Formula & Space group & Case & Method & Isotropic ¹¹B hyperfine coupling a [MHz] & Axial ¹¹B hyperfine coupling b (A∥ = a + 2b) [MHz] & Quadrupole coupling eQVzz/h of ¹¹B [MHz] & Net spin on the atom (in its Voronoi cell) [electrons] \\
\hline
h-BN & P63/mmc & B on N's site next to B on N's site, at the measured lattice, charge +1, spin 1/2, about Cs symmetry, nucleus: B with 3 N at 1.40 to 1.43 Å, 3.83 Å from the atom with the most spin & PBEsol on HSE06 geometries & -3.33 & 0.65 & 3.65 & 0.001 \\